Calculated properties

Hg3SbAs2P3 in Cm by rVV10 -> ρ 6.529 g/cm^3, average nearest-neighbor distance ⟨dNN⟩ 2.784 Å, unit cell dimension a 6.199 Å, unit-cell parameter b 10.74 Å, c 7.670 Å, conventional-cell β 105.7 degrees
CdZn5S4Se2 in P3m1 by r2SCAN meta-GGA -> ρ 4.674 g/cm^3, average nearest-neighbor distance ⟨dNN⟩ 2.376 Å, unit cell dimension a 3.912 Å, c 19.45 Å, mean Cd-site bond distance (CN = 4) 2.561 Å
KMgVO4 in Cmcm by r2SCAN meta-GGA -> ρ 3.180 g/cm^3, average nearest-neighbor distance ⟨dNN⟩ 1.868 Å, unit cell dimension a 5.644 Å, unit-cell parameter b 9.210 Å, c 7.165 Å, mean K-site bond distance (CN = 4) 2.562 Å
CaAlInO4 in P21/m by r2SCAN meta-GGA -> ρ 4.808 g/cm^3, average nearest-neighbor distance ⟨dNN⟩ 2.014 Å, unit cell dimension a 6.002 Å, unit-cell parameter b 3.942 Å, c 7.370 Å, conventional-cell β 103.0 degrees